* tetragonal Cd3Cs2KP3 (space group P4/nmm): r²SCAN theoretical density 4.69 g cm⁻³, energy relative to competing phases 11 meV per atom, atomization energy per atom 2.19 eV per atom
* trigonal Br2CoPtS2 (space group P-3m1): r2SCAN+rVV10 theoretical density 6.16 g cm⁻³, energy relative to competing phases 18 meV per atom, atomization energy per atom 3.89 eV per atom
* cubic AcHg2In (space group Fm-3m): r²SCAN theoretical density 11.11 g cm⁻³, energy relative to competing phases -14 meV per atom, atomization energy per atom 2.24 eV per atom, N(EF) 0.307 per eV per atom
* hexagonal CdNi4Zr (space group P63mc): r²SCAN theoretical density 9.11 g cm⁻³, energy relative to competing phases 21 meV per atom, atomization energy per atom 4.55 eV per atom, N(EF) 0.38 per eV per atom
* Ni2MnAl (space group Fm-3m): PBE theoretical density 6.82 g cm⁻³, energy relative to competing phases 16 meV per atom, atomization energy per atom 4.60 eV per atom, N(EF) 0.65 per eV per atom
* orthorhombic CrLiO4Si (space group Imma): r²SCAN theoretical density 3.92 g cm⁻³, energy relative to competing phases 56 meV per atom, atomization energy per atom 5.65 eV per atom
* cubic GaMn3N (space group Pm-3m), spin-restricted: r²SCAN theoretical density 7.99 g cm⁻³, atomization energy per atom 3.42 eV per atom, N(EF) 1.643 per eV per atom
* Ca2FeWO6 (space group P-1): r2SCAN+U theoretical density 5.86 g cm⁻³, energy relative to competing phases 56 meV per atom
* orthorhombic BePtZr (space group Pnma): r²SCAN theoretical density 10.82 g cm⁻³, atomization energy per atom 5.97 eV per atom, N(EF) 0.52 per eV per atom
* KLiZnS2 (space group I-4m2): r2SCAN+rVV10 theoretical density 2.91 g cm⁻³, energy relative to competing phases -33 meV per atom, atomization energy per atom 3.40 eV per atom
* orthorhombic CMn5Si (space group Cmcm): r²SCAN theoretical density 6.69 g cm⁻³, energy relative to competing phases 11 meV per atom, atomization energy per atom 4.24 eV per atom, N(EF) 0.56 per eV per atom [expt.: CMn5Si (Cmc21): density = 6.67 g/cm³ (X-ray density, X-ray diffraction)]
* hexagonal Fe2Mn3Si3 (space group P63/mcm): PBE theoretical density 6.48 g cm⁻³, energy relative to competing phases 53 meV per atom, atomization energy per atom 4.76 eV per atom, N(EF) 0.87 per eV per atom